r2SCAN ΔSCF run on amorphous In-Ga oxide (In:Ga = 1:2), O atom (of a hydroxyl; neighbours Ga at 1.88 Å (which has 4 O), Ga at 1.91 Å (5 O); H at 0.984 Å; 0.98 Å from the defect) at interstitial H (charge +1; as a hydroxyl; nearest metals Ga at 2.6 Å, Ga at 2.6 Å, Ga at 2.7 Å, Ga at 3.1 Å and In at 3.3 Å) (remark: a learned potential made the glass; includes a lasting rearrangement of the glass; without the cell's charged background, about 0.2 eV higher per unit of positive charge) finished: ΔBE(O 1s) relative to the O mean in the defect-free film = 1.62 eV
HISS run on HfZrO4 in Pc, interstitial O, net spin 1 μB at charge -1 and 0 μB at charge -2 (remark: one charge is never the lowest (negative U); such barriers missed their lab check, and real ones can be far lower) finished: classical electron capture barrier at charge -1 from the configuration coordinate diagram = 0.59 eV, Marcus barrier for conduction-band electron capture by the -1 charge state = 0.78 eV
HSE06 on r2SCAN+rVV10 geometries run on polar orthorhombic (Pca21) HfO2 with Gd on 6.25% of the cation sites and compensating vacancies on 1.56% of the O sites, (111) film at -1% biaxial strain, one quasi-random Hf30Gd2O63 cell, uniform polarization reversal with the polar and spacer layers swapping roles (remark: not checked against measurements) finished: transition-state energy for polarization switching, relative to the initial polar state = 60.2 meV per formula unit
DFT (r2SCAN) run on GaP (F-43m) with Se on 1.56% of the P sites (3.9×10²⁰ cm⁻³), periodic array of neutral dopants, at the undoped r2SCAN lattice, no spin-orbit coupling (remark: not checked against measurements) finished: VBM shift upon doping, with host-core alignment = -0.027 eV, unfolded spectral weight of the valence band maximum = 99 %, VBM weight on Se = 0.7 %, doping-induced conduction band edge shift (aligned at the host cores) = -0.038 eV, CBM spectral weight = 93 %, Se contribution to the conduction band minimum = 2.1 %
r2SCAN+rVV10 run on (000-1) face of 4H-SiC with one fluorine atom bonded to every surface carbon atom, etch step (*Si)3CF + HF(g) → (*Si)2CHF + *SiF (HF breaking the C-Si back bond), 0.98 nm² cell (remark: on the hexagonally stacked one of this polytype's two terraces; other bonds change too; charges from the smooth valence density) finished: summed Bader partial charge of the atoms supplied by the gas (transition state) = -0.41 e
DD-PBE0 on HSE06 geometries run on α-quartz silica, fluorine on the oxygen site complexed with hafnium on the silicon site, charge 0, spin 1/2, about C1 symmetry, nucleus: Hf with 3 O at 1.91 to 1.92 Å and 1 F at 1.99 Å, part of the defect, 2.94 Å from the atom with the most spin (remark: this charge is never the stable one; the isotropic part lacks core polarization) finished: isotropic hyperfine coupling constant of ¹⁷⁷Hf = 158 MHz, axial part (A∥ − A_iso)/2 of the ¹⁷⁷Hf hyperfine tensor = 17.0 MHz
G₀W₀@r2SCAN + r2SCAN relaxation energies run on Pb2ZrTiO6 in R3m, Nb on Pb's site, on the 3a site with 9 O neighbours at a mean 2.77 Å (remark: less sure for a partly filled d or f shell; a charge may not be stable; the host's gap is unsure; not converged with the cell's size; not checked against measurements) finished: acceptor level (0/−1) above Ev = 3.41 eV
ωB97X-D3(BJ) run on reactant complex of the gas-phase protolysis MoCp2Cl2 + CH3OH → Mo(CH3O)Cp2Cl + HCl, singlet finished: entropy with respect to the infinitely separated reactants (298 K, 1 bar) = -154.0 J/(mol K), overall charge on the first reactant's atoms by Hirshfeld (stockholder) partitioning = 0.06 e